low quartz (SiO2), V_O–S_O, net spin 1 μB at charge +1 and 0 μB at charge 0, in a metastable form at charge +1
functional: HISS + one-dimensional multiphonon theory with HSE06 coupling
remark: one charge is never the lowest (negative U); from an extrapolated curve; depends on where the coupling is taken; such values missed their lab check badly, and real capture can be far faster
σp(T = 300 K) for direct multiphonon capture of a hole at a defect of charge 0: 1.4e-17 cm²

initially bare Cu(111), after adsorbing 9.1 H per nm², reaction H(g) → H(surface), 0.66 nm² cell
functional: RPBE//r2SCAN+rVV10
remark: r2SCAN+rVV10 missed its lab check
mean energy change of the reaction on going from zero to this coverage: -2.36 eV

alpha-Al2O3 [R-3c, No. 167], H_i–Mg_Al, charge +2, spin 1, about C1 symmetry, nucleus: O with 4 Al at 1.88 to 2.03 Å, 4.47 Å from the atom with the most spin
functional: r2SCAN on HSE06 geometries
remark: in a test radical the isotropic part was over 25% off the all-electron value
Fermi contact hyperfine coupling a_iso of ¹⁷O: -15.1 MHz
electron–nuclear dipolar coupling constant T for ¹⁷O (A∥ = A_iso + 2T): -15.0 MHz

cubic Si [Fd-3m, No. 227], brittle cleavage on a (111) plane containing an interstitial lithium layer, 1.95 Li per nm² or 1 per 4 primitive cells of the plane, neutral cell, cut between atomic planes 2.36 Å apart
functional: r²SCAN
rigid-body separation energy E_sep at a crack opening of 2.2 Å: 2.625 J/m^2
decohesion energy for complete rigid separation: 2.857 J/m^2

MgO(100)-supported Ir_6 cluster (bare support), lowest form found, unreacted with the surface
functional: r2SCAN+rVV10
remark: this method missed its lab check; a larger cell may hold a lower, longer shape; the program warned about an electronic state
E_(N−1) + E1 − EN (adsorbed clusters and isolated adatom): 3.92 eV

Pt_2 on clean distorted-cubic TaN(100), lowest form found, unreacted with the surface
functional: r2SCAN+rVV10
remark: this method missed its lab check; rests on an intact structure that is metastable against reacting with the surface; the program warned about an electronic state; the slab's magnetism may be an artefact; a soft, vacancy-free slab, unlike the real crystal
Eb = [n E_adatom/slab − E_cluster/slab − (n − 1) E_slab]/n: 0.29 eV
E_(N−1) + E1 − EN (adsorbed clusters and isolated adatom): 0.57 eV

N occupying the oxygen site in underdense a-InGaZnO4 (ρ = 4.75 g cm⁻³), at an O site originally bonded to In at 2.11 Å, In at 2.14 Å, In at 2.26 Å
functional: HISS
remark: a learned potential made the glass; not checked against measurements, and a related check on crystals missed; a single hole may be bound too weakly; one site in one model
(+/0) charge transition level below the CBM: 1.59 eV
(0/−) charge transition level below the CBM: 0.68 eV
(+/0) charge transition level above the VBM: 2.06 eV
(0/−) charge transition level above the VBM: 2.96 eV

fcc Rh(111) / L10 TiAl(101) junction, listed from the bottom up, matched at 13:6 surface cells, strained by up to 1%, each crystal's close-packed rows turned from the last one's by 16°
functional: GGA-PBEsol
remark: the same calculation in r2SCAN missed its lab check; an idealized interface
interfacial work of adhesion, TiAl overlayer on Rh: 5.04 J/m^2

the aqueous cleavage of the Ga-O bond of Ga(OH)2(H2O)-OSi(OH)3 (a cluster model of a silicate of Ga) by water, 3 further explicit waters, in pure water, hydrolysis
functional: LC-ωPBE-D3(BJ)/SMD//B3LYP-D4
remark: this method missed its lab check; rough, as its top isn't a saddle; the metal has fewer neighbors than in many solids, so may react far more easily than its film; the metal may hold too few waters; ωB97M-V's barriers on metals are below measured ones; forms with a further bridge, which can be much lower, were left out
Gibbs free energy barrier at 25 °C (largest rise from the reactants or any preceding minimum): 33.0 kJ mol⁻¹
common logarithm of the transition-state theory (TST) rate per bond per second in pure water at 25 °C: 7.0

splitting of Ti(HF)(NH)F2* into Ti(NH)F2* + HF* on the mixed nitrogen/titanium-terminated TiN(100) surface
functional: optB88-vdW//rev-vdW-DF2
remark: the same calculation in rev-vdW-DF2 missed its lab check; freeing the products takes more than this barrier; no saddle, as the path falls straight to the products; a reactant or product has no intact minimum
activation energy along the proposed path, from the adsorbed reactant: 0.12 eV

cleavage of the Ge–Si bond by aqueous HF2⁻ in the GeH(GeH3)(SiH3)-SiH3 cluster model of SiGe, 3 further explicit waters, etchant at 1 mol/L, direct path with no adduct
functional: ωB97M-V/SMD//B3LYP-D4
remark: this method missed its lab check; the change with temperature is unreliable; ωB97M-V's barriers for Ge and SiGe are far above those from measured etch rates
Gibbs free energy barrier at 80 °C (largest rise from the reactants or any preceding minimum): 176.0 kJ mol⁻¹
log10 of the Eyring rate constant per bond (s⁻¹) at 80 °C and 1 M etchant: -13.2

Al(CH3)Cl2(a) → AlCl2(a) + CH3(a) on the rhodium (111) surface
functional: optB88-vdW//rev-vdW-DF2
remark: this method puts whole depositions too far uphill
reaction energy for separately adsorbed reactants and products: -0.01 eV

clean (0001) surface of ruthenium, reaction HfCp(NMe2)3 → Hf(C5H5)(NMe2)2* + NMe2* (HfCp(NMe2)3 = (cyclopentadienyl)tris(dimethylamido)hafnium) at a full inhibitor layer of iodoethane (bound by EtI → C2H4* + I* + ½ H2; 2.5 per nm²), 1.57 nm² cell
functional: optB88-vdW//r2SCAN+rVV10
remark: not checked against measurements; from a constrained structure, not a true saddle; the inhibitors move aside, over an unknown barrier
transition-state energy relative to the separated reactants: 1.62 eV
activation energy from the adsorbed state: 2.62 eV
transition-state destabilization by the inhibitor (positive if raised), inhibited minus uninhibited surface at their respective best sites: 3.32 eV

GeO2 on (001) germanium (model 2), Ge atom (bonded to 1 H at 1.52 Å, 2 O at 1.76 to 1.77 Å and 1 Ge at 2.45 Å; 1.1 Å into the amorphous GeO2 from the interface) in a stack
functional: HSE
remark: one small model of the interface
net charge on Ge from ground-state IAO population analysis: 0.96 e

Me2AlCl adsorbed on the Ge(100)-(2×1) surface with each dimer atom capped by one Cl, coverage 0.78 per nm², intact
functional: rev-vdW-DF2//r2SCAN+rVV10
remark: not checked against measurements; at best metastable, as a reacted form is lower in r2SCAN+rVV10
adsorption energy referenced to ½ [Me2AlCl]2: 0.16 eV

cubic Ni2 Sc1 [Fd-3m, No. 227], r2SCAN structure
functional: LAK
ballistic conductance per unit area across the (001) plane: 0.568 ×10¹⁵ S/m²
ballistic conductance per unit area across the (110) plane: 0.586 ×10¹⁵ S/m²
ballistic conductance per unit area across the (111) plane: 0.600 ×10¹⁵ S/m²

O-deficient site (V_O) with 2 H added, close to the a-HfO2/a-In2O3 interface, 1.0 Å into the amorphous HfO2 from interface 1
functional: HISS
remark: one site in one model; a lower structure may be missing; not checked against measurements
−ΔE for the capture of 2 free H atoms, with q = +2 before and after capture: 5.59 eV

polar Pca2₁ phase of ZrO2 with 6.25 cat.% Y and compensating vacancies on 1.56% of O sites, stress-free, one quasi-random Zr30Y2O63 cell, single domain, axis 1 the long one and 3 along the polarization as counted from fluorite
functional: LDA
remark: not checked against measurements
elastic modulus C11: 380 GPa
elastic modulus C22: 382 GPa
elastic modulus C33: 371 GPa
elastic modulus C23: 133 GPa
elastic modulus C13: 131 GPa
elastic modulus C12: 163 GPa

slab model of the antipolar orthorhombic Pbca Hf0.5Zr0.5O2 (211) surface (free-standing, 5 cation layers), indexed on a 10.0 × 5.2 × 5.1 Å cell, Hf and Zr in alternate planes, with 4 H2O taken up on each face per 90 Å² cell
functional: PBEsol on r2SCAN+rVV10 geometries
remark: the same calculation in r2SCAN+rVV10 missed its lab check
surface energy σ (mean of both faces, relative to the crystal and free H2O at 0 K): 0.29 J/m^2
E_ads per H2O on the clean slab (negative if exothermic): -1.343 eV

O-covered Ir(111) (0.25 ML, fcc sites, 2×2), C atom (in C6H14NSi; bonded to 3 H and C; one of 4 alike) of reacted SiH3(NiPr2) (split into C6H14NSi (on Ir and O), 2 × H (on Ir) and OH (with O from the slab, with no bond to the surface)), coverage 0.98 per nm²
functional: r2SCAN ΔSCF on r2SCAN+rVV10 geometries
remark: not checked against measurements; other products may be lower
C 1s core-level shift relative to C bonded to 3 H and one C in gas-phase SiH3(NiPr2) after adding the work function of the adsorbate-free surface: -0.92 eV
C 1s BE shift due to initial-state effects (reference: C attached to 3 H and one other C in an isolated SiH3(NiPr2) molecule, after addition of the work function of the surface without adsorbate): 0.74 eV
core-hole screening contribution to the C 1s XPS shift from C coordinated to 3 H and C in SiH3(NiPr2) vapor with the pre-adsorption surface work function added: -1.66 eV

reaction AlCpI* → Al(Cp)* + I* on Al-terminated θ-CuAl2(001)
functional: harmonic transition-state theory on optB88-vdW//rev-vdW-DF2
remark: the same calculation in rev-vdW-DF2 missed its lab check on barriers; the saddle has no imaginary mode on a rigid slab
log10 of the rate constant of the forward reaction in s⁻¹ at 200 °C: 8.1
log10 of the rate constant of the forward reaction in s⁻¹ at 300 °C: 8.5
log10 of the rate constant of the forward reaction in s⁻¹ at 400 °C: 8.8
common logarithm of the rate constant of the back reaction in s⁻¹ per site, at 300 °C and unit coverages: 9.8

gas-phase addition Mo((CH3)3CN)2(N(CH3)2)2 + H2 → MoH((CH3)3CNH)((CH3)3CN)(N(CH3)2)2
functional: transition-state theory with Eckart tunneling on ωB97M-V//ωB97X-D3(BJ)
remark: not checked against measurements; may be far slower at low pressure
log10(k∞/cm³ molecule⁻¹ s⁻¹) at 100 °C: -35.3
log10(k∞/cm³ molecule⁻¹ s⁻¹) at 200 °C: -30.8
log10(k∞/cm³ molecule⁻¹ s⁻¹) at 300 °C: -27.8
log10(k∞/cm³ molecule⁻¹ s⁻¹) at 400 °C: -25.6

zinc-blende Ge0.5Si0.5 [F-43m, No. 216], Mg_Si center, ordered model, charge -2, no free-carrier scattering, 1e20 defects/cm³
functional: r2SCAN + T-matrix and Boltzmann transport
remark: this method missed its lab check on dopants that give free carriers; the change in the bonds probably reaches beyond the atoms calculated; the real, disordered material conducts heat much less well
average phonon-defect relaxation rate 1/τ at 0.5 THz, force-constant change only: 0.027 ns⁻¹
average phonon-defect relaxation rate 1/τ at 1 THz, force-constant change only: 0.49 ns⁻¹
average phonon-defect relaxation rate 1/τ at 1.5 THz, force-constant change only: 3.4 ns⁻¹
average phonon-defect relaxation rate 1/τ at 2 THz, force-constant change only: 31 ns⁻¹
average phonon-defect relaxation rate 1/τ at 3 THz, force-constant change only: 130 ns⁻¹
average phonon-defect relaxation rate 1/τ at 4 THz, force-constant change only: 72 ns⁻¹

sublimation 2 Al(C7H18N2)H3(s) → Al2C14H42N4(g) (C7H18N2 has SMILES CN(C)CCCN(C)C), chain structure, space group Pbca, 8 formula units per primitive cell
functional: r2SCAN-D4//rev-vdW-DF2
remark: the same calculation in rev-vdW-DF2 missed its lab check on differences between like compounds
static-lattice sublimation energy: 157.5 kJ mol⁻¹
enthalpy of sublimation at 298 K, estimated as the static sublimation energy minus 2RT: 152.6 kJ mol⁻¹